| Compound | Symmetry | System | Functional | Result |
|---|---|---|---|---|
| Pb₅C₃Ge₂ | P3m1, No. 156 | at 1.5 GPa | rev-vdW-DF2 | DOS within ~0.2 eV of EF 0.292 states/eV per atom |
| HfWN2 | P-6m2 | -1% biaxial strain in the (10-10) plane | DFT (r2SCAN) | DOS within ~0.2 eV of EF 0.127 states/eV per atom; strain energy per atom 4.788 meV atom⁻¹; mean in-plane stress σ∥ (positive = tensile) -7.084 GPa |
| NbTi₂ZrN₄ | Cmmm, No. 65 | - | DFT (PBEsol) | DOS within ~0.2 eV of EF 0.414 states/eV per atom |
| SnPbCu₂S₅ | P3m1, No. 156 | at 2 GPa | DFT (LDA) | DOS within ~0.2 eV of EF 0.591 states/eV per atom |